Computed values

Formula, Symmetry, Case, Functional, Remark, Result
tetragonal K2PdCl4(111) on tetragonal K2PtCl4(111), -, -, r²SCAN+rVV10 with HSE06 band edges, -, valence offset (film less substrate) -0.792 eV; conduction offset (film less substrate) -0.815 eV
hexagonal Re(0001) on Cu3Au-type HfIr3(111), -, -, r²SCAN+rVV10, -, work of separation 6.19 J/m²; shortest distance across 2.64 Å; contact potential 0.0993 eV
orthorhombic PbCl2(100) on cubic Ge(100), -, -, r²SCAN+rVV10 with HSE06 band edges, -, valence offset (film less substrate) -2.85 eV; conduction offset (film less substrate) 0.741 eV
Fm-3m ScSb(100) on P63/mmc InGaO3(11-20), -, -, r²SCAN+rVV10 with HSE06 band edges, this method failed a lab check: a barrier's change between two metals on one substrate, electron barrier -0.202 eV; hole barrier 3.50 eV
cubic LaNi2(100) on cubic Nb3Al2C(100), -, -, r²SCAN+rVV10, -, work of separation 3.52 J/m²; shortest distance across 1.92 Å; contact potential -1.03 eV
trigonal La2O2S(0001) on trigonal Ge2As2Te5(0001), -, -, r²SCAN+rVV10 with HSE06 band edges, -, valence offset (film less substrate) -1.06 eV; conduction offset (film less substrate) 2.57 eV
"cubic SrTiO3(100) on cubic ZnSe(100), fit 2", -, -, r²SCAN+rVV10, -, work of separation 1.13 J/m²; shortest distance across 1.92 Å; interface dipole -0.311 eV
CuBeAlSi2S7, P31, (10-10) surface, r2SCAN, may be polar, surface energy 0.5 J/m²
"face-centered cubic Rh(110) on tetragonal WSi2(101), fit 3", -, -, r²SCAN+rVV10, -, work of separation 4.94 J/m²; shortest distance across 2.29 Å; contact potential -0.594 eV
"tetragonal CaMoO4(001) on t-ZrO2(100), fit 2", -, -, r²SCAN+rVV10 with HSE06 band edges, -, valence offset (film less substrate) -0.721 eV; conduction offset (film less substrate) -1.59 eV
cubic GaN(100) contacted by cubic ZrN(100), -, -, r²SCAN+rVV10 with HSE06 band edges, this method failed a lab check: a barrier's change between two metals on one substrate, electron barrier 1.05 eV; hole barrier 1.95 eV
orthorhombic ZrCoSi, Pnma, -, r2SCAN, -, density 6.68 g/cm³; energy above competing phases -37 meV/atom; cohesive energy 5.84 eV/atom; states at Fermi level 0.45 per eV per atom
olivine-type Mg2GeS4, -, partner: Ag(001), r²SCAN+rVV10, -, work of adhesion to Ag(001) by r2SCAN+rVV10 0.75 J/m²
Zr2PS2 bilayer, -, -, r²SCAN+rVV10, this method failed a lab check: work of separation, work of separation 0.324 J/m²
"orthorhombic PbCl2(001) on orthorhombic Te2SO7(110), fit 4", -, -, r²SCAN+rVV10 with HSE06 band edges, -, valence offset (film less substrate) 0.682 eV; conduction offset (film less substrate) 0.115 eV
P63/mmc WS2(0001) on Fm-3m HfO2(111), -, -, r²SCAN+rVV10, -, work of separation 0.362 J/m²; shortest distance across 3.14 Å; interface dipole -0.0402 eV
"P42/mnm RuO2(100) on Im-3m Ta(110), fit 3", -, -, r²SCAN+rVV10, -, work of separation 5.74 J/m²; shortest distance across 1.97 Å; contact potential 0.841 eV
rhombohedral RbErO2(10-14) on trigonal SrMg2N2(10-11), -, -, r²SCAN+rVV10, -, work of separation 1.03 J/m²; shortest distance across 1.98 Å; interface dipole -1.30 eV
cubic Cs2TeBr6(100) contacted by A15 W(100), -, -, r²SCAN+rVV10 with HSE06 band edges, this method failed a lab check: a barrier's change between two metals on one substrate, electron barrier 1.02 eV; hole barrier 1.42 eV
rhombohedral WTe3O12, R-3, (10-14) facet, band alignment in G0W0 (on r²SCAN's bands), -, ionisation energy by G0W0 9.64 eV; electron affinity by G0W0 5.93 eV
"cubic YH2(111) on hexagonal AlN(0001)A, fit 2", -, -, r²SCAN+rVV10, -, shortest distance across 1.80 Å
cubic CoGa(110) on trigonal MgI2(0001), -, -, r²SCAN+rVV10, -, shortest distance across 3.51 Å; interface dipole 0.605 eV
cubic CaSe(100) on trigonal Se(10-10), -, -, r²SCAN+rVV10 with HSE06 band edges, -, valence offset (film less substrate) 0.196 eV; conduction offset (film less substrate) 1.47 eV
amorphous SiO2/HfO2 with an oxide layer of 50% Al and 50% Sc, -, -, r2SCAN, a learned potential made the glass, threshold shift -0.108 V; added thickness 2.04 Å; energy per cation from its crystalline oxide 0.355 eV
PtTe2 contact to ML GaTe, -, -, r²SCAN+rVV10 with HSE06 band edges, "this method failed a lab check: a barrier's change between two contacts, against spectra", electron barrier 0.814 eV; hole barrier 1.31 eV
orthorhombic Hf3AlN(021) on cubic Mg3P2(110), -, -, r²SCAN+rVV10, -, shortest distance across 2.46 Å; interface dipole 0.756 eV
Re(0001)/LaInO3(001), -, -, r²SCAN+rVV10 with HSE06 band edges, -, electron barrier 1.30 eV
cubic ScN(100) on tetragonal AlInP2(112) [zincblende (110)], -, -, r²SCAN+rVV10 with HSE06 band edges, -, valence offset (film less substrate) -0.162 eV; conduction offset (film less substrate) -1.43 eV
cubic Ir(111) on α-Ti3AlC2(0001), -, -, r²SCAN+rVV10, -, work of separation 6.18 J/m²; shortest distance across 2.50 Å; contact potential 0.832 eV
"β-Al0.25In0.5Ga1.25O3/β-AlGa0.75In0.25O3 heterojunction, coherently strained to (−201)-oriented β-Al0.75In0.5Ga0.75O3", -, -, a dielectric-dependent hybrid with spin–orbit coupling, this method failed a lab check: barrier for holes, hole barrier from the first layer into the second 0.393 eV
Zn2Mn3Cr4SbS8, P31m, -, r2SCAN, -, strain at the best match to GaN(0001) that keeps its symmetry 0.9 %; smallest cell that fits GaN(0001) within 2% 35 Å²; strain at the best simple match to GaN(0001) that keeps its symmetry 0.9 %; strain at the best simple match to GaN(0001) 0.9 %
"Fm-3m CaF2(110) on Fm-3m LiBr(110), fit 2", -, -, r²SCAN+rVV10 with HSE06 band edges, -, valence offset (film less substrate) -4.67 eV; conduction offset (film less substrate) -1.31 eV